Simulation summary

With r2SCAN meta-GGA, we obtain for substitutional Ta on the Hf site (TaHf) (6-fold site) in Hf3Ge2 (space group #127) (1 out of 18) a ΔE_sub of 0.72 eV.